Simulation summary

Task: estimate the ωB97M-V/SMD//B3LYP-D4 result for the aqueous-phase reaction of H2O with Si(OH)₃-SiH₂F (Si cluster model) that breaks the Si-Si bond (extra explicit H2O: 3, medium: pure water, mechanism: associative) (remark: this method missed its lab check).
Answer: electronic energy of the product complex relative to the separated reactants -156.4 kJ/mol

Q: What does ωB97M-V/SMD//B3LYP-D4 give for the aqueous cleavage of the Si-B bond of Si(OH)3-BH3⁻ (a cluster model of boron-doped silicon) by F⁻ (3 additional explicit water molecules, 1 M etchant, dissociative pathway) (remark: this method missed its lab check; continuum solvation is poor at so high a charge)?
A: The electronic energy of the product complex relative to the separated reactants is -131.8 kJ/mol.

Task: estimate the ωB97M-V/SMD//B3LYP-D4 result for the aqueous cleavage of the Al-P bond of AlCl2(H2O)-PH2 (a cluster model of AlP) by HCl (3 further explicit waters, etchant at 1 mol/L, its parts already together, a path on which the metal first binds the new group) (remark: this method missed its lab check; includes the metal's uptake of water; the metal may hold too few waters).
Answer: electronic energy of the product complex relative to the separated reactants -133.8 kJ/mol

Task: estimate the ωB97M-V/SMD//B3LYP-D4 result for aqueous-phase scission of the silicon–germanium bond in SiH(OH)₂-GeH₃ (a molecular model for SiGe) by the NH₂O⁻ ion (microsolvated by 3 extra waters, 1 mol/L etchant, associative route) (remark: this method missed its lab check).
Answer: electronic energy of the product complex relative to the separated reactants -167.7 kJ/mol